With transition-state theory on RPBE with r2SCAN+rVV10's prefactor, we obtain for a single Pd adatom at a close-packed step on vicinal Al(100) (remark: the same calculation in r2SCAN+rVV10 missed its lab check on barriers; the prefactor is assumed, and may be tenfold off) a rate per path of descending the step by exchange (25 °C) of 67000 s⁻¹, a rate per path of descending the step by exchange (100 °C) of 2.3e+06 s⁻¹, a rate per path of descending the step by exchange (250 °C) of 1.3e+08 s⁻¹ and a rate per path of descending the step by exchange (400 °C) of 1.3e+09 s⁻¹.
Calculations on a surface Ti atom (bonded to 5 O, and to N of the adsorbate; 0.7 Å below the adsorbate-free surface's top heavy atom) beside intact adsorbed benzotriazole on clean anatase-TiO2(101) slab (coverage 0.86 × 10¹⁴ cm⁻²) with r2SCAN+rVV10 yield a shortest bond length Ti-O of 1.82 Å, a longest bond length Ti-O of 2.06 Å and a bond length Ti-N (to the adsorbate) of 2.28 Å.
Calculations on the reaction HBr(g) → Br(surface) + 1/2 H2(g) on rearranged bare C54-TiSi2(001) carrying 5.1 adsorbed Br per nm² (1.57 nm^2 surface supercell) with rev-vdW-DF2//r2SCAN+rVV10 (remark: not checked against measurements; a rebuilt layer, which a real surface needn't reach) yield a mean reaction energy (from zero up to this coverage) of -1.94 eV.
With DFT (r2SCAN), we obtain for a vanadium atom occupying an Al lattice site in Ti2AlC (P6_3/mmc) (remark: not checked against measurements) a solution energy (against bulk V and bulk Al) of 1.75 eV.
With DFT (r2SCAN), we obtain for an O atom (bonded to 2 In and 1 Ga; to 3 In and 1 Ga without the defect; 2.86 Å from the defect) at interstitial H (charge -1; as a hydroxyl; nearest metals Zn at 2.3 Å, In at 2.6 Å, Ga at 2.8 Å, In at 2.9 Å and Zn at 3.0 Å) in amorphous In-Ga-Zn oxide (In:Ga:Zn = 5:1:3) (remark: such values missed their lab check; a learned potential made the glass; it may ionize in a larger cell; metals trap two of the electrons, and in HSE06 such forms are almost never as stable as charge +1) a quadrupole coupling C_Q of ¹⁷O of -2.45 MHz and a field-gradient asymmetry η of 0.35.
With r2SCAN+rVV10, we obtain for Zn-doped anatase TiO2 (1 Zn substituting for Ti and 1 interstitial Zn per 8 formula units) (lowest in energy of the arrangements tried, cell shape and volume relaxed, space group P1) (remark: not checked against measurements) a shortest lattice constant of 3.812 Å, a middle lattice constant of 3.905 Å, a longest lattice constant of 9.423 Å, a volume per formula unit of 35.07 Å³ and a largest displacement from an ideal site of 0.53 Å.
With TASK on r2SCAN geometries, we obtain for heavily scandium-doped GaN (P63mc, 2.78% of the gallium replaced, 1.2×10²¹ dopant atoms/cm³) (periodically repeated neutral dopants, lattice constants fixed at the undoped r2SCAN values, no SOC) (remark: not checked against measurements) a band velocity relative to the undoped band's (corrected for the array's band folding, conduction band, at the level that one electron per dopant would reach) of 0.99, a spectral weight kept by the unfolded band (conduction band, at the level that one electron per dopant would reach) of 97 %, a share of the band on Sc (conduction band, at the level that one electron per dopant would reach) of 1.1 % and a share of the band on the replaced atom before doping (conduction band, at the level that one electron per dopant would reach) of 1.0 %.
Calculations on the etch step *GaCl + Cl2(g) → *GaCl-Cl + Cl (on 1 P), where Cl is shared with Ga (Cl2 splitting its Cl-Cl bond; once the site has reacted with 1 Cl2) on bare GaP(110) (1.25 nm² cell) with rev-vdW-DF2//r2SCAN+rVV10 (remark: not checked against measurements) yield an adsorption energy before reaction (negative if bound) of -0.60 eV and a reaction energy (from the separated reactants to the product) of -2.03 eV.
Calculations on a shorted capacitor of wurtzite Al0.67Sc0.33N (0001) between Pt(111) electrodes (8 cation planes thick, ordered alloy with zigzag chains of the rarer cation, fcc Pt strained to fit the film, abrupt single-domain model, polarized from bottom to top, with one N vacancy in the outermost layer at the top interface, one per 55 Å², neutral cell, planes counted from the interface that the polarization points away from) with r2SCAN+rVV10 (remark: not checked against measurements) yield a mean cation Bader charge in cation plane 1 of 2.23 e, a mean cation Bader charge in cation plane 2 of 2.23 e, a mean cation Bader charge in cation plane 3 of 2.23 e, a mean cation Bader charge in cation plane 4 of 2.23 e, a mean cation Bader charge in cation plane 5 of 2.23 e and a mean cation Bader charge in cation plane 6 of 2.23 e.
Calculations on the band of the O-H stretch of hydrogen-bonded OH bonded to Ga and In (the higher in wavenumber of 2 such; one mode per cell) at the reacting site after the step O-H* + O-WF5* → (O)2WF4* + HF (earlier: WF6 binds at O-H and loses F as HF) on amorphous InGaZnO4 with a surface OH density of 6.9 nm⁻² (supercell cross-section 1.2 nm²) with rev-vdW-DF2 (remark: not checked against measurements; one small patch, and a learned potential made the glass; the product may have lower forms) yield an infrared intensity (per cell, field normal to the surface) of 0.2 km/mol.
Calculations on the etch step (*O)SiF3 + CH3F(g) → *OCH3 + SiF4(g) (CH3F breaking the last Si-O back bond; once the site has reacted with 1 HF) on α-quartz SiO2(0001) with 9.7 F per nm² (1.44 nm² cell) with HSE06-D3(BJ)//r2SCAN+rVV10 with a CCSD(T) cluster correction (remark: not checked against measurements; other bonds change too) yield a reaction energy (from the separated reactants to the separated products) of -0.17 eV, a reaction energy (from the separated reactants to the adsorbed products, before desorption) of -0.35 eV and a desorption energy of the gaseous product of 0.18 eV.
With binary-encounter-Bethe (BEB) theory on G0W0 levels//ωB97X-D3(BJ), we obtain for gaseous Ru(CO)4(PMe3) (name: tetracarbonyl(trimethylphosphine)ruthenium) (remark: not checked against measurements) a peak total electron-impact ionization cross section of 31.4 Å² and an electron energy at the peak of the ionization cross section of 80 eV.
With r2SCAN on HSE06 geometries, we obtain for C on O's site next to Mg on Hf's site in HfO2 (Pca21) (charge +1, spin 1/2, on the O site with 3 Hf at a mean 2.10 Å, about C1 symmetry, nucleus: Hf with 7 O at 2.10 to 2.29 Å, 2.99 Å from the atom with the most spin) (remark: the electron may be partly the host's own; the isotropic part lacks core polarization) an isotropic ¹⁷⁷Hf hyperfine coupling a of 37.5 MHz and an axial ¹⁷⁷Hf hyperfine coupling b (A∥ = a + 2b) of 1.79 MHz.
With RPBE on r2SCAN geometries, we obtain for dissolved Ga in RuSi (Pm-3m) (rich limits set by the pure elements or spontaneous vacancies, ignoring other compounds) (remark: not checked against measurements; this route is in doubt) an equilibrium activation energy of diffusion as an interstitial, from its most stable site (Ru-rich) of 7.61 eV and an equilibrium activation energy of diffusion as an interstitial, from its most stable site (Si-rich) of 7.14 eV.
With binary-encounter-Bethe (BEB) theory on G0W0 levels//ωB97X-D3(BJ), we obtain for gaseous ZnMe2(OMe2) (name: (dimethyl ether)dimethylzinc) (remark: not checked against measurements) a total electron-impact ionization cross section at 70 eV of 17.6 Å², a total electron-impact ionization cross section at 100 eV of 17.5 Å², a total electron-impact ionization cross section at 200 eV of 14.5 Å², a total electron-impact ionization cross section at 500 eV of 8.98 Å² and a total electron-impact ionization cross section at 1000 eV of 5.62 Å².
With TASK, we obtain for an O vacancy with 2 N in place of 2 O beside it near the interface of amorphous SiO2 on amorphous InGaZnO4 (3.3 Å into the amorphous InGaZnO4 from interface 1) (remark: one site in one model; includes a wider rearrangement of the stack; an unsure charge correction; the same calculation in HSE06 missed its lab check) a transition level above valence band of amorphous InGaZnO4 (+6/+5) of 1.16 eV and a transition level above valence band of amorphous InGaZnO4 (+5/0) of 1.04 eV.